C12H10Br4 (space group P-1, triclinic) / r2SCAN+rVV10 / B/G 1.92 / P-wave velocity V_P 2.80 km s⁻¹ / shear sound velocity 1.55 km s⁻¹ / Debye sound velocity v_D 1.73 km s⁻¹ / Debye temperature T_D 224 K / κ_min 0.62 W/(m K)
MoNb4Sb4 (space group I4/m, tetragonal) / r2SCAN (remark: metallic, and in good metals electrons carry most of the heat) / B/G 1.59 / P-wave velocity V_P 4.54 km s⁻¹ / shear sound velocity 2.65 km s⁻¹ / Debye sound velocity v_D 2.94 km s⁻¹ / Debye temperature T_D 316 K / κ_min 0.71 W/(m K)
In2S2Se (space group I41md, tetragonal) / r2SCAN+rVV10 / B/G 1.66 / P-wave velocity V_P 3.01 km s⁻¹ / shear sound velocity 1.74 km s⁻¹ / Debye sound velocity v_D 1.93 km s⁻¹ / Debye temperature T_D 185 K / κ_min 0.37 W/(m K)
Sc6AgAl5 (space group Cmmm) / r2SCAN (remark: metallic, and in good metals electrons carry most of the heat) / B/G 2.11 / P-wave velocity V_P 6.09 km s⁻¹ / shear sound velocity 3.28 km s⁻¹ / Debye sound velocity v_D 3.66 km s⁻¹ / Debye temperature T_D 405 K / κ_min 0.97 W/(m K)
PSi2Te3Y6 (space group C2/m, monoclinic) / r2SCAN+rVV10 (remark: metallic, and in good metals electrons carry most of the heat) / B/G 1.51 / P-wave velocity V_P 5.07 km s⁻¹ / shear sound velocity 3.01 km s⁻¹ / Debye sound velocity v_D 3.33 km s⁻¹ / Debye temperature T_D 332 K / κ_min 0.69 W/(m K)
Ga7La2Zn (space group P-4m2, tetragonal) / r2SCAN (remark: metallic, and in good metals electrons carry most of the heat) / B/G 2.13 / P-wave velocity V_P 4.23 km s⁻¹ / shear sound velocity 2.27 km s⁻¹ / Debye sound velocity v_D 2.54 km s⁻¹ / Debye temperature T_D 278 K / κ_min 0.66 W/(m K)
romarchite (OSn) / r2SCAN+rVV10 / B/G 1.55 / P-wave velocity V_P 3.63 km s⁻¹ / shear sound velocity 2.14 km s⁻¹ / Debye sound velocity v_D 2.37 km s⁻¹ / Debye temperature T_D 274 K / κ_min 0.66 W/(m K); vs expt.: Debye temperature = 203 K (for Sn, Mössbauer Debye temperature of Sn site, Mössbauer spectroscopy)
orthorhombic Br3CsPb (space group Pnma, orthorhombic) / r2SCAN+rVV10 / B/G 2.14 / P-wave velocity V_P 2.41 km s⁻¹ / shear sound velocity 1.29 km s⁻¹ / Debye sound velocity v_D 1.44 km s⁻¹ / Debye temperature T_D 129 K / κ_min 0.25 W/(m K)